Crystal  Space group  Method  Density of states within about 0.2 eV of the Fermi level [states/eV per atom]
IrCo2RuSi4  Pmmm  MVS  0.475